We ran r2SCAN+rVV10 on the band of the Si-O stretch of OH bonded to Si (the lower in wavenumber of 2 such; one mode per cell) at the reacting site after the step O-H* + Hf(MeCp)2Me(OMe) → O-Hf(MeCp)2(OMe)* + CH4 on α-cristobalite SiO2(101) surface with 4.9 single silanol groups per nm² (A_cell = 1.6 nm²) (remark: the product may have lower forms) and found that its mean length of the stretching bonds is 1.621 Å, its Cartesian force constant between the bond's two atoms (along the bond) is 27.1 eV/Å² and its share of the named motion in the band is 79 %.